First-principles data

[HSE06 + one-dimensional multiphonon theory] monoclinic HfO2 (P21/c), Ru on Hf's site, net spin 2 μB at charge 0 and 1 μB at charge -1 (remark: the host also self-traps holes; from an extrapolated curve; other routes probably dominate; such values missed their lab check badly, and real capture can be far faster): hole capture cross section by direct multiphonon emission at 300 K for the defect in charge state -1 = 1.7e-22 cm², hole capture cross section by direct multiphonon emission at 150 K for the defect in charge state -1 = 5e-23 cm², hole capture cross section by direct multiphonon emission at 450 K for the defect in charge state -1 = 1.5e-21 cm², direct multiphonon hole capture coefficient at 300 K for the defect in charge state -1 = 1.2e-15 cm³/s, apparent activation energy Eσ for hole capture at charge -1, from the cross-section near 300 K = 0.10 eV
[HSE06 + one-dimensional multiphonon theory] Ge, (V_{Ge} + F_{i}) complex, net spin 0 μB at charge +1 and 1 μB at charge 0 (remark: the carrier changes its orbital on the way; such values missed their lab check badly, and real capture can be far faster): hole capture cross section by direct multiphonon emission at 300 K for the defect in charge state 0 = 4.1e-15 cm², hole capture cross section by direct multiphonon emission at 150 K for the defect in charge state 0 = 4.1e-15 cm², hole capture cross section by direct multiphonon emission at 450 K for the defect in charge state 0 = 3.5e-15 cm², direct multiphonon hole capture coefficient at 300 K for the defect in charge state 0 = 7.7e-08 cm³/s, apparent activation energy Eσ for hole capture at charge 0, from the cross-section near 300 K = -0.01 eV
[r²SCAN + one-dimensional multiphonon theory with HSE06 coupling] α-quartz SiO2 (P3221), vanadium substitutional on Si, net spin 1 μB at charge 0 and 2 μB at charge -1 (remark: such values missed their lab check badly, and real capture can be far faster): electron-capture cross section of the 0 charge state at 300 K, direct multiphonon process = 1.9e-17 cm²
[HSE06 + one-dimensional multiphonon theory] monoclinic Ga2O3, C_{O} center, on the O site with 3 Ga neighbours at a mean 1.91 Å, net spin 1 μB at charge +3 and 0 μB at charge +2, in a metastable form at charge +2 (remark: it has rearranged away from the named sites; one charge is never the lowest (negative U); from an extrapolated curve; near or past the s-wave limit, so it only shows fast capture; such values missed their lab check badly, and real capture can be far faster): electron-capture cross section of the +3 charge state at 300 K, direct multiphonon process = 1e-12 cm², electron-capture cross section of the +3 charge state at 150 K, direct multiphonon process = 2.3e-12 cm², electron-capture cross section of the +3 charge state at 450 K, direct multiphonon process = 5.9e-13 cm², electron capture coefficient Cn at 300 K by direct multiphonon capture, initial charge state +3 = 2.3e-05 cm³/s, Ea of the electron capture cross section around 300 K, defect initially in charge state +3 = -0.03 eV
[HSE06 + one-dimensional multiphonon theory] GaN, Ge_{N} center, net spin 1 μB at charge +4 and 2 μB at charge +3, in a metastable form at charge +4 (remark: it has rearranged away from the named sites; one charge is never the lowest (negative U); the same atoms are lower as another defect; the spin is unsure; a lower electronic state was found; one vibration describes it poorly; the repulsion is overstated; such values missed their lab check badly, and real capture can be far faster): hole capture cross section by direct multiphonon emission at 300 K for the defect in charge state +3 = 2.3e-23 cm², hole capture cross section by direct multiphonon emission at 450 K for the defect in charge state +3 = 1.1e-21 cm², direct multiphonon hole capture coefficient at 300 K for the defect in charge state +3 = 2.3e-16 cm³/s, apparent activation energy Eσ for hole capture at charge +3, from the cross-section near 300 K = 0.28 eV
[HISS + one-dimensional multiphonon theory with HSE06 coupling] Si, (Ga_{Si} + C_{i}) complex, net spin 0 μB at charge +1 and 1 μB at charge 0, in a metastable form at charge +1 (remark: one charge would lose its carrier to a band; such values missed their lab check badly, and real capture can be far faster): hole capture cross section by direct multiphonon emission at 300 K for the defect in charge state 0 = 1.8e-17 cm²
[HISS + one-dimensional multiphonon theory with HSE06 coupling] wurtzite ZnO (P63mc), Rh on Zn's site, net spin 1 μB at charge +2 and 2 μB at charge +1 (remark: such values missed their lab check badly, and real capture can be far faster): hole capture cross section by direct multiphonon emission at 300 K for the defect in charge state +1 = 1.6e-17 cm²
[HSE06 + one-dimensional multiphonon theory] InGaZnO4 (P2/m, No. 10), Tc-for-Ga substitution, cation-ordered structure, total magnetic moment 2 μB for q = +2 and 3 μB for q = +1 (remark: such values missed their lab check badly, and real capture can be far faster): hole capture cross section by direct multiphonon emission at 300 K for the defect in charge state +1 = 8.8e-21 cm², hole capture cross section by direct multiphonon emission at 150 K for the defect in charge state +1 = 2.9e-22 cm², hole capture cross section by direct multiphonon emission at 450 K for the defect in charge state +1 = 5.6e-20 cm², direct multiphonon hole capture coefficient at 300 K for the defect in charge state +1 = 7.2e-14 cm³/s, apparent activation energy Eσ for hole capture at charge +1, from the cross-section near 300 K = 0.12 eV